Calculated properties

r2SCAN+rVV10 predicts that one HF molecule in amorphous SiO2 (at one cell's lowest site, centred 2.57 Å from the nearest atom of the undisturbed glass, closest contact H to O 1.66 Å, at rest) (remark: a learned potential made the glass) has a harmonic wavenumber of the guest with the glass held still (highest mode) of 3550 cm-1, a harmonic wavenumber of the guest with the glass held still (2nd highest mode) of 760 cm-1, a harmonic wavenumber of the guest with the glass held still (3rd highest mode) of 620 cm-1, a harmonic wavenumber of the guest with the glass held still (4th highest mode) of 200 cm-1, a harmonic wavenumber of the guest with the glass held still (5th highest mode) of 100 cm-1 and a harmonic wavenumber of the guest with the glass held still (6th highest mode) of 60 cm-1.
r2SCAN+rVV10 predicts that one Ne atom in amorphous SiOCN with 11 at.% H (Si40O40N18C10H14 model) (at one cell's bottleneck, in a ring of 8 Si, 1 C, 2 N and 5 O atoms, centred 2.13 Å from the nearest atom of the undisturbed glass, closest contact Ne to H 2.23 Å, at the transition state) (remark: the glass is a bond-switching model) has a harmonic wavenumber of the guest with the glass held still (highest mode) of 150 cm-1 and a harmonic wavenumber of the guest with the glass held still (2nd highest mode) of 140 cm-1.
r2SCAN+rVV10 predicts that one CH4 molecule in organosilicate glass (SiCOH) with two methyl groups to three Si (modelled as Si27C18O45H54) (at one cell's lowest site, centred 2.85 Å from the nearest atom of the undisturbed glass, closest contact H to H 2.64 Å, at rest) (remark: the glass is a bond-switching model) has a harmonic wavenumber of the guest with the glass held still (highest mode) of 3130 cm-1, a harmonic wavenumber of the guest with the glass held still (2nd highest mode) of 3120 cm-1, a harmonic wavenumber of the guest with the glass held still (3rd highest mode) of 3120 cm-1, a harmonic wavenumber of the guest with the glass held still (4th highest mode) of 3000 cm-1, a harmonic wavenumber of the guest with the glass held still (5th highest mode) of 1540 cm-1 and a harmonic wavenumber of the guest with the glass held still (6th highest mode) of 1540 cm-1.